DFT results

Formula  System  Functional  Remark  Result
surface reaction CCH2CHCC* + O* ⟶ CCHCHCC* + OH* on the Ir(100) slab  -  harmonic transition-state theory on optB88-vdW//rev-vdW-DF2  the same calculation in rev-vdW-DF2 missed its lab check on barriers  log10 of the forward rate constant in s⁻¹ (200 °C, per site at unit coverages) 0.8; log10 of the forward rate constant in s⁻¹ (300 °C, per site at unit coverages) 3.0; log10 of the forward rate constant in s⁻¹ (400 °C, per site at unit coverages) 4.5; log10 of the backward rate constant in s⁻¹ (300 °C, per site at unit coverages) 1.8
reaction Rh(Me-amd)(CO)2* → Rh(Me-amd)(CO)* + CO* on Rh(111) precovered with 6.4 CH3 per nm²  1.57 nm² cell, Me-amd: N,N'-dimethylacetamidinate  harmonic transition-state theory on r2SCAN+rVV10//rev-vdW-DF2  the same calculation in rev-vdW-DF2 missed its lab check on clean surfaces' barriers; the saddle has no imaginary mode on a rigid slab; the slab's lower magnetic state isn't used; may be too fast, as any rise to the separated fragments isn't counted  log10 of the forward rate constant in s⁻¹ (200 °C) 11.4; log10 of the forward rate constant in s⁻¹ (300 °C) 11.7; log10 of the forward rate constant in s⁻¹ (400 °C) 11.9
reaction Ru(PhEt)(chd)* + O* → Ru(cyclo[CH2CHCHCHCHCH])(PhEt)* + OH* on Ru(10-11)  PhEt: ethylbenzene, chd: 1,3-cyclohexadiene  harmonic transition-state theory on optB88-vdW//rev-vdW-DF2  the same calculation in rev-vdW-DF2 missed its lab check on barriers; an adsorbed state has a lower form, perhaps behind a barrier; a lower path, on which other bonds change too, may exist  log10 of the forward rate constant in s⁻¹ (200 °C, per site at unit coverages) -7.3; log10 of the forward rate constant in s⁻¹ (300 °C, per site at unit coverages) -3.7; log10 of the forward rate constant in s⁻¹ (400 °C, per site at unit coverages) -1.1
the reaction Mo(CH2CHCH2)Cp(CO)2* → Mo(cyclo[CCHCHCHCH])(CH2CHCH2)(CO)2* + H* on Mo(321)  -  harmonic transition-state theory on r2SCAN+rVV10//rev-vdW-DF2  the same calculation in rev-vdW-DF2 missed its lab check on barriers; an adsorbate's ring lies on the surface, and has nearly left its metal  log10 of the forward rate constant in s⁻¹ (200 °C) 4.6; log10 of the forward rate constant in s⁻¹ (300 °C) 6.1; log10 of the forward rate constant in s⁻¹ (400 °C) 7.1; log10 of the backward rate constant in s⁻¹ (300 °C, per site at unit coverages) -5.6